Simulation summary

harmonic transition-state theory on rev-vdW-DF2 predicts that the reaction RuF5* → RuF4* + F* on Ru(0001) precovered with 15.7 Zn per nm² (1.02 nm² cell) (remark: this method missed its lab check on clean surfaces' barriers; an adsorbed state may be short-lived; it may split as it lands; may be too fast, as any rise to the separated fragments isn't counted) has a log10 of the rate constant of the forward reaction in s⁻¹ at 200 °C of 9.6, a log10 of the rate constant of the forward reaction in s⁻¹ at 300 °C of 9.9 and a log10 of the rate constant of the forward reaction in s⁻¹ at 400 °C of 10.1. harmonic transition-state theory on optB88-vdW//rev-vdW-DF2 gives the reaction Rh(CH2CHCHCH2)(Cp)* → Rh(CH2CHCCH2)(Cp)* + H* on Rh(111) precovered with 5.7 NH per nm² (supercell area of 1.57 nm²) (remark: the same calculation in rev-vdW-DF2 missed its lab check on clean surfaces' barriers; an adsorbate's ring lies on the surface, and has nearly left its metal; an adsorbed state may be short-lived; may be too fast, as any rise to the separated fragments isn't counted) a log10 of the rate constant of the forward reaction in s⁻¹ at 200 °C of -0.5, a log10 of the rate constant of the forward reaction in s⁻¹ at 300 °C of 1.9 and a log10 of the rate constant of the forward reaction in s⁻¹ at 400 °C of 3.5. harmonic transition-state theory on optB88-vdW//rev-vdW-DF2 predicts that the reaction Zr(CH3)2(Cp)* → Zr(CH3)(Cp)* + CH3* on Si-terminated ZrSi2(021) (axes c < a < b) (remark: the same calculation in rev-vdW-DF2 missed its lab check on barriers) has a log10 of the rate constant of the forward reaction in s⁻¹ at 200 °C of 9.3, a log10 of the rate constant of the forward reaction in s⁻¹ at 300 °C of 9.7, a log10 of the rate constant of the forward reaction in s⁻¹ at 400 °C of 10.0 and a log10 kb (s⁻¹ per site, unit coverages) at 300 °C of 1.4. harmonic transition-state theory on r²SCAN+rVV10//rev-vdW-DF2 predicts that the reaction AlCpCl2* → AlCpCl* + Cl* on Al-terminated NiAl(100) (remark: the same calculation in rev-vdW-DF2 missed its lab check on barriers; an adsorbate's ring lies on the surface, and has nearly left its metal) has a log10 of the rate constant of the forward reaction in s⁻¹ at 200 °C of 9.1, a log10 of the rate constant of the forward reaction in s⁻¹ at 300 °C of 9.7, a log10 of the rate constant of the forward reaction in s⁻¹ at 400 °C of 10.2 and a log10 kb (s⁻¹ per site, unit coverages) at 300 °C of 7.3. harmonic transition-state theory on r²SCAN+rVV10//rev-vdW-DF2 predicts that the reaction Al(C2H5)2Cl* → Al(C2H5)Cl* + C2H5* on Al/Cu-terminated θ-CuAl2(101) (remark: the same calculation in rev-vdW-DF2 missed its lab check on barriers; the saddle is mainly another motion than the bond's breaking) has a log10 of the rate constant of the forward reaction in s⁻¹ at 200 °C of 7.0, a log10 of the rate constant of the forward reaction in s⁻¹ at 300 °C of 7.9, a log10 of the rate constant of the forward reaction in s⁻¹ at 400 °C of 8.5, a log10 kb (s⁻¹ per site, unit coverages) at 300 °C of 7.3 and a base-10 logarithm of the reactive sticking coefficient at 300 °C of 0.0. harmonic transition-state theory on RPBE//rev-vdW-DF2 gives the reaction Mo((CH3)3CN)2(N(CH3)2)2* → Mo((CH3)3CN)2(CH3NCH2)(N(CH3)2)* + H* on Mo(321) precovered with 7.8 H per nm² (supercell area of 1.67 nm²) (remark: may be too fast, as any rise to the separated fragments isn't counted; the reactant is unbound in this method, so this means little) a log10 of the rate constant of the forward reaction in s⁻¹ at 200 °C of 5.7, a log10 of the rate constant of the forward reaction in s⁻¹ at 300 °C of 7.1 and a log10 of the rate constant of the forward reaction in s⁻¹ at 400 °C of 8.0. harmonic transition-state theory on RPBE//rev-vdW-DF2 predicts that the reaction Hf(NH2)Cp2Cl2* → HfCp2Cl2* + NH2* on Hf/N-terminated HfN(100) (remark: an adsorbate's ring lies on the surface, and has nearly left its metal) has a log10 of the rate constant of the forward reaction in s⁻¹ at 200 °C of 4.0, a log10 of the rate constant of the forward reaction in s⁻¹ at 300 °C of 5.6 and a log10 of the rate constant of the forward reaction in s⁻¹ at 400 °C of 6.7. harmonic transition-state theory on optB88-vdW//rev-vdW-DF2 gives the reaction Mo(C6H6)2* → Mo(C6H6)* + C6H6* on Si-terminated tetragonal MoSi2(112) precovered with 15.7 Si per nm² (1.65 nm² cell) (remark: the same calculation in rev-vdW-DF2 missed its lab check on clean surfaces' barriers; the search may have missed a lower arrangement of the layer; the layer is metastable; the path may rise further; only an estimate, as no saddle converged; may be too fast, as any rise to the separated fragments isn't counted) a log10 of the rate constant of the forward reaction in s⁻¹ at 200 °C of 8.2, a log10 of the rate constant of the forward reaction in s⁻¹ at 300 °C of 8.8, a log10 of the rate constant of the forward reaction in s⁻¹ at 400 °C of 9.2 and a base-10 logarithm of the reactive sticking coefficient at 300 °C of 0.0. harmonic transition-state theory on rev-vdW-DF2 predicts that the reaction TiCpCl3* → TiCl3* + (Cp)* on Si/Ti-terminated Ti5Si3(0001) (remark: this method missed its lab check on barriers; the program warned about an electronic state; it probably has a faster way to split; the saddle is mainly another motion than the bond's breaking) has a log10 of the rate constant of the forward reaction in s⁻¹ at 200 °C of -0.1, a log10 of the rate constant of the forward reaction in s⁻¹ at 300 °C of 2.3, a log10 of the rate constant of the forward reaction in s⁻¹ at 400 °C of 4.0, a log10 kb (s⁻¹ per site, unit coverages) at 300 °C of -14.9 and a base-10 logarithm of the reactive sticking coefficient at 300 °C of 0.0. harmonic transition-state theory on RPBE//rev-vdW-DF2 gives the reaction CoCp(CO)2* → CoCp(CO)* + CO* on Si-terminated CoSi2(111) precovered with 6.1 Co per nm² (1.49 nm² cell) (remark: an adsorbed state may be short-lived; it may split as it lands; may be too fast, as any rise to the separated fragments isn't counted) a log10 of the rate constant of the forward reaction in s⁻¹ at 200 °C of 12.1, a log10 of the rate constant of the forward reaction in s⁻¹ at 300 °C of 12.3 and a log10 of the rate constant of the forward reaction in s⁻¹ at 400 °C of 12.4. harmonic transition-state theory on RPBE//rev-vdW-DF2 gives the reaction Ir(EtCp)(chd)* → Ir(EtCp)* + chd* on Ir(211) (chd: 1,3-cyclohexadiene) (remark: an adsorbate's ring lies on the surface, and has nearly left its metal; no saddle was found on the path) a log10 of the rate constant of the forward reaction in s⁻¹ at 200 °C of 7.9, a log10 of the rate constant of the forward reaction in s⁻¹ at 300 °C of 9.0, a log10 of the rate constant of the forward reaction in s⁻¹ at 400 °C of 9.8 and a log10 kb (s⁻¹ per site, unit coverages) at 300 °C of -6.7. harmonic transition-state theory on RPBE//rev-vdW-DF2 gives the surface step CCCC* ⟶ CCC* + C* on the silicon-terminated (112) facet of tetragonal WSi2 (remark: the surface itself rearranges) a log10 of the rate constant of the forward reaction in s⁻¹ at 200 °C of -0.7, a log10 of the rate constant of the forward reaction in s⁻¹ at 300 °C of 1.9, a log10 of the rate constant of the forward reaction in s⁻¹ at 400 °C of 3.7 and a log10 kb (s⁻¹ per site, unit coverages) at 300 °C of 2.2. harmonic transition-state theory on r²SCAN+rVV10//rev-vdW-DF2 predicts that SiHF* → SiF* + H* on Pt(111) (remark: the same calculation in rev-vdW-DF2 missed its lab check on barriers; the saddle is mainly another motion than the bond's breaking) has a log10 of the rate constant of the forward reaction in s⁻¹ at 200 °C of 12.2, a log10 of the rate constant of the forward reaction in s⁻¹ at 300 °C of 12.3, a log10 of the rate constant of the forward reaction in s⁻¹ at 400 °C of 12.3 and a log10 kb (s⁻¹ per site, unit coverages) at 300 °C of 2.8. harmonic transition-state theory on rev-vdW-DF2 predicts that the reaction cyclo[C(CH3)N(CH3)SiHN(CH3)]* → SiHN(C(CH3)(NCH3))(CH3)* on Ni/Si-terminated NiSi(010) (axes b < a < c) (remark: this method missed its lab check on barriers) has a log10 of the rate constant of the forward reaction in s⁻¹ at 200 °C of 12.0, a log10 of the rate constant of the forward reaction in s⁻¹ at 300 °C of 12.2, a log10 of the rate constant of the forward reaction in s⁻¹ at 400 °C of 12.4 and a lg(k_rev/s⁻¹) at 300 °C of 11.5. harmonic transition-state theory on RPBE//rev-vdW-DF2 predicts that the dissociation of adsorbed Mo(PF3) into adsorbed Mo and adsorbed PF3 on the Si-terminated Mo5Si3(110) surface (remark: a ligand is bound by another atom than usual) has a log10 of the rate constant of the forward reaction in s⁻¹ at 200 °C of 1.1, a log10 of the rate constant of the forward reaction in s⁻¹ at 300 °C of 3.2 and a log10 of the rate constant of the forward reaction in s⁻¹ at 400 °C of 4.6. harmonic transition-state theory on optB88-vdW//rev-vdW-DF2 predicts that the bond-breaking step Al(C2H5)3Cl* → Al(C2H5)2Cl* + C2H5* on η2-CuAl(001) (b < c < a) terminated in Al/Cu (remark: the same calculation in rev-vdW-DF2 missed its lab check on barriers) has a log10 of the rate constant of the forward reaction in s⁻¹ at 200 °C of 7.0, a log10 of the rate constant of the forward reaction in s⁻¹ at 300 °C of 7.9, a log10 of the rate constant of the forward reaction in s⁻¹ at 400 °C of 8.5 and a log10 kb (s⁻¹ per site, unit coverages) at 300 °C of 1.7. harmonic transition-state theory on rev-vdW-DF2 predicts that the reaction CH2C(CH)CH2* → CH2CCH* + CH2* on Al-terminated Ni2Al3(10-11) (remark: this method missed its lab check on barriers) has a log10 of the rate constant of the forward reaction in s⁻¹ at 200 °C of -3.9, a log10 of the rate constant of the forward reaction in s⁻¹ at 300 °C of -0.9, a log10 of the rate constant of the forward reaction in s⁻¹ at 400 °C of 1.2 and a log10 kb (s⁻¹ per site, unit coverages) at 300 °C of -2.1. harmonic transition-state theory on optB88-vdW//rev-vdW-DF2 predicts that the reaction Zr(CH3)Cp2* → ZrCp2* + CH3* on Al-terminated D023-ZrAl3(110) (remark: the same calculation in rev-vdW-DF2 missed its lab check on barriers) has a log10 of the rate constant of the forward reaction in s⁻¹ at 200 °C of 8.2, a log10 of the rate constant of the forward reaction in s⁻¹ at 300 °C of 9.0, a log10 of the rate constant of the forward reaction in s⁻¹ at 400 °C of 9.5 and a log10 kb (s⁻¹ per site, unit coverages) at 300 °C of 7.9. harmonic transition-state theory on optB88-vdW//rev-vdW-DF2 gives the reaction Ni(CH3C(O)CHC(CH2)O)(acac)* → Ni(acac)* + CH3C(O)CHC(CH2)O* on Si-terminated NiSi2(111) (acac: acetylacetonate) (remark: the same calculation in rev-vdW-DF2 missed its lab check on barriers; the barrier may be far too high, as the path may not begin at the reactant's lowest pose) a log10 of the rate constant of the forward reaction in s⁻¹ at 200 °C of 8.6, a log10 of the rate constant of the forward reaction in s⁻¹ at 300 °C of 9.5, a log10 of the rate constant of the forward reaction in s⁻¹ at 400 °C of 10.2 and a log10 kb (s⁻¹ per site, unit coverages) at 300 °C of 3.9. harmonic transition-state theory on rev-vdW-DF2 gives the surface reaction SiHCl3_ad → SiHCl2_ad + Cl_ad on Si-terminated Mo3Si(110) in the presence of 7.4 coadsorbed Br per nm² (supercell area of 1.35 nm²) (remark: this method missed its lab check on clean surfaces' barriers; the barrier may be too high, as the path starts above the reactants' lowest state; the layer rearranges into a higher form than its reference, and a lower one may exist; a lower path may have been missed) a log10 of the rate constant of the forward reaction in s⁻¹ at 200 °C of -12.2, a log10 of the rate constant of the forward reaction in s⁻¹ at 300 °C of -8.1, a log10 of the rate constant of the forward reaction in s⁻¹ at 400 °C of -5.2 and a log10 of the reactive sticking coefficient at 300 °C, neglecting site blocking by the layer of -21.7. harmonic transition-state theory on RPBE//rev-vdW-DF2 predicts that the decomposition of chemisorbed or physisorbed AlH2F to surface-bound AlH2 and F on Al/Ru-terminated RuAl(110) has a log10 of the rate constant of the forward reaction in s⁻¹ at 200 °C of -5.2, a log10 of the rate constant of the forward reaction in s⁻¹ at 300 °C of -1.9, a log10 of the rate constant of the forward reaction in s⁻¹ at 400 °C of 0.3, a log10 kb (s⁻¹ per site, unit coverages) at 300 °C of 13.1 and a base-10 logarithm of the reactive sticking coefficient at 300 °C of 0.0. harmonic transition-state theory on r²SCAN+rVV10//rev-vdW-DF2 predicts that the reaction AlH2(hfac)* → AlH(hfac)* + H* on Cu(111) (hfac: hexafluoroacetylacetonate) (remark: the same calculation in rev-vdW-DF2 missed its lab check on barriers; a bond is so stretched that an adsorbate may be little more than its pieces; the saddle is mainly another motion than the bond's breaking) has a log10 of the rate constant of the forward reaction in s⁻¹ at 200 °C of 12.8, a log10 of the rate constant of the forward reaction in s⁻¹ at 300 °C of 12.8 and a log10 of the rate constant of the forward reaction in s⁻¹ at 400 °C of 12.9.